Compound & Symmetry & Functional & Result \\
\hline
tetragonal VHf4N4 & I4/m, no. 87 & DFT-r2SCAN & quadrupole coupling size (V) 3.91 MHz; highest NQR line (V) 0.838 MHz; field gradient Vzz (N) 0.81 ×10²¹ V/m²; field gradient's asymmetry (N) 0.84; quadrupole coupling size (N) 0.402 MHz; highest NQR line (N) 0.386 MHz \\
C9H11NO3S & P21/m & r²SCAN+rVV10 & quadrupole coupling size (S) 32.0 MHz; highest NQR line (S) 18.4 MHz \\
MgCoGe2 & Cmcm & DFT-r2SCAN & quadrupole coupling size (Co) 5.87 MHz; highest NQR line (Co) 1.26 MHz; field gradient Vzz (Ge) 10.5 ×10²¹ V/m²; field gradient's asymmetry (Ge) 0.20; quadrupole coupling size (Ge) 49.5 MHz; highest NQR line (Ge) 8.23 MHz \\
Ag2Fe(BO3)2 & P-1 & r²SCAN+U & quadrupole coupling size (B) 2.64 MHz; highest NQR line (B) 1.33 MHz \\
orthorhombic Al2PdLa & Cmcm, no. 63 & DFT-r2SCAN & quadrupole coupling size (Pd) 50.7 MHz; highest NQR line (Pd) 13.4 MHz; field gradient Vzz (Al) 2.14 ×10²¹ V/m²; field gradient's asymmetry (Al) 0.22; quadrupole coupling size (Al) 7.58 MHz; highest NQR line (Al) 2.25 MHz \\
BaMgAl & Pnma & DFT-r2SCAN & quadrupole coupling size (Mg) 0.489 MHz; highest NQR line (Mg) 0.131 MHz; field gradient Vzz (Al) 0.51 ×10²¹ V/m²; field gradient's asymmetry (Al) 0.42; quadrupole coupling size (Al) 1.80 MHz; highest NQR line (Al) 0.523 MHz \\
tetragonal CoNdAsO & P4/nmm, no. 129 & DFT-r2SCAN & quadrupole coupling size (As) 2.83 MHz; highest NQR line (As) 1.41 MHz; field gradient Vzz (O) 1.32 ×10²¹ V/m²; field gradient's asymmetry (O) 0.00; quadrupole coupling size (O) 0.817 MHz; highest NQR line (O) 0.245 MHz \\
tetragonal Pt9Zr2Hf & P4/mmm, no. 123 & DFT-r2SCAN & quadrupole coupling size (Zr) 0.679 MHz; highest NQR line (Zr) 0.204 MHz \\
monoclinic Al6Hf2Ge & C2/m, no. 12 & DFT-r2SCAN & quadrupole coupling size (Ge) 96.5 MHz; highest NQR line (Ge) 16.0 MHz \\
copper molybdate-III & - & DFT-r2SCAN & quadrupole coupling size (Mo) 6.01 MHz; highest NQR line (Mo) 1.77 MHz \\
MgCrAs2O7 & P21/c & r²SCAN+U & quadrupole coupling size (Cr) 11.7 MHz; highest NQR line (Cr) 6.36 MHz \\
hexagonal InNbTaC & P-6m2, no. 187 & DFT-r2SCAN & quadrupole coupling size (Nb) 31.4 MHz; highest NQR line (Nb) 5.24 MHz; field gradient Vzz (C) 0.14 ×10²¹ V/m²; field gradient's asymmetry (C) 0.00 \\
Cr2MnCo5 & I4/mmm & DFT-r2SCAN & quadrupole coupling size (Mn) 2.69 MHz; highest NQR line (Mn) 0.806 MHz \\
monoclinic SnRbICl2 & P21/m, no. 11 & r²SCAN+rVV10 & quadrupole coupling size (Cl) 24.6 MHz; highest NQR line (Cl) 12.3 MHz \\
orthorhombic La4GeSbN & Cmcm, no. 63 & r²SCAN+rVV10 & quadrupole coupling size (Sb) 82.7 MHz; highest NQR line (Sb) 23.3 MHz; field gradient Vzz (N) 3.73 ×10²¹ V/m²; field gradient's asymmetry (N) 0.03; quadrupole coupling size (N) 1.84 MHz; highest NQR line (N) 1.40 MHz \\
Ag3GaBr2F6 & C2/m & DFT-r2SCAN & quadrupole coupling size (Br) 215 MHz; highest NQR line (Br) 113 MHz \\
monoclinic Al2LaBa2Sb4 & C2/m, no. 12 & r²SCAN+rVV10 & quadrupole coupling size (La) 35.6 MHz; highest NQR line (La) 7.57 MHz; field gradient Vzz (Al) -1.56 ×10²¹ V/m²; field gradient's asymmetry (Al) 0.19; quadrupole coupling size (Al) 5.52 MHz; highest NQR line (Al) 1.65 MHz \\
TlSCN & Pbcm & DFT-r2SCAN & quadrupole coupling size (N) 2.41 MHz; highest NQR line (N) 1.84 MHz; field gradient Vzz (S) 20.3 ×10²¹ V/m²; field gradient's asymmetry (S) 0.07; quadrupole coupling size (S) 34.1 MHz; highest NQR line (S) 17.1 MHz \\
monoclinic MoZnSr2O6 & P21/c, no. 14 & DFT-r2SCAN & quadrupole coupling size (Zn) 0.969 MHz; highest NQR line (Zn) 0.288 MHz; field gradient Vzz (Mo) 0.57 ×10²¹ V/m²; field gradient's asymmetry (Mo) 0.69; quadrupole coupling size (Mo) 0.302 MHz; highest NQR line (Mo) 0.084 MHz \\
KThCu2P2 & P-3m1 & DFT-r2SCAN & quadrupole coupling size (Th) 242 MHz; highest NQR line (Th) 72.5 MHz; field gradient Vzz (Cu) 7.87 ×10²¹ V/m²; field gradient's asymmetry (Cu) 0.00; quadrupole coupling size (Cu) 41.9 MHz; highest NQR line (Cu) 20.9 MHz \\
tetragonal gadolinium oxyfluoride (GdOF) & P4/nmm, no. 129 & DFT-r2SCAN & quadrupole coupling size (O) 0.094 MHz; highest NQR line (O) 0.028 MHz; field gradient Vzz (F) -0.25 ×10²¹ V/m²; field gradient's asymmetry (F) 0.00 \\
tetragonal PtPdNiMo & P4mm, no. 99 & DFT-r2SCAN & quadrupole coupling size (Ni) 4.45 MHz; highest NQR line (Ni) 2.23 MHz; field gradient Vzz (Pd) 1.70 ×10²¹ V/m²; field gradient's asymmetry (Pd) 0.00; quadrupole coupling size (Pd) 27.1 MHz; highest NQR line (Pd) 8.13 MHz \\
La2MnAlO6 & P4/mmm & r²SCAN+U & quadrupole coupling size (Al) 4.52 MHz; highest NQR line (Al) 1.36 MHz \\
tetragonal GaBa4As4 & P42/nmc, no. 137 & r²SCAN+rVV10 & quadrupole coupling size (Ga) 3.26 MHz; highest NQR line (Ga) 1.63 MHz; field gradient Vzz (As) 13.4 ×10²¹ V/m²; field gradient's asymmetry (As) 0.22; quadrupole coupling size (As) 101 MHz; highest NQR line (As) 50.9 MHz \\
monoclinic PdNi2Li2O6 & C2/m, no. 12 & r²SCAN+U & quadrupole coupling size (Ni) 15.9 MHz; highest NQR line (Ni) 8.04 MHz \\
HfNbSi2P2 & P4mm & DFT-r2SCAN & quadrupole coupling size (Nb) 30.9 MHz; highest NQR line (Nb) 5.15 MHz; field gradient Vzz (Si) -4.28 ×10²¹ V/m²; field gradient's asymmetry (Si) 0.01 \\
triclinic CuC2O2N2H10Cl2 & P-1, no. 2 & r²SCAN+rVV10 & quadrupole coupling size (Cu) 58.4 MHz; highest NQR line (Cu) 29.4 MHz; field gradient Vzz (C) 4.56 ×10²¹ V/m²; field gradient's asymmetry (C) 0.08; field gradient Vzz (O) -24.1 ×10²¹ V/m²; field gradient's asymmetry (O) 0.93 \\
tetragonal Zn5TiHf2 & I4/mmm, no. 139 & DFT-r2SCAN & quadrupole coupling size (Ti) 18.7 MHz; highest NQR line (Ti) 4.00 MHz \\
trigonal BiAgBaCl6 & P-31c, no. 163 & r²SCAN+rVV10 & quadrupole coupling size (Cl) 20.8 MHz; highest NQR line (Cl) 10.9 MHz \\
orthorhombic Al2GaRu3 & Cmmm, no. 65 & DFT-r2SCAN & quadrupole coupling size (Al) 0.490 MHz; highest NQR line (Al) 0.147 MHz \\
tetragonal CoLa2CaSr & P4/mmm, no. 123 & DFT-r2SCAN & quadrupole coupling size (Ca) 5.50 MHz; highest NQR line (Ca) 1.18 MHz; field gradient Vzz (La) -3.70 ×10²¹ V/m²; field gradient's asymmetry (La) 0.06; quadrupole coupling size (La) 18.4 MHz; highest NQR line (La) 3.95 MHz \\
SrCaNi8Sn4 & I422 & DFT-r2SCAN & quadrupole coupling size (Ca) 4.86 MHz; highest NQR line (Ca) 1.04 MHz; field gradient Vzz (Ni) -2.02 ×10²¹ V/m²; field gradient's asymmetry (Ni) 0.42; quadrupole coupling size (Ni) 7.89 MHz; highest NQR line (Ni) 4.06 MHz \\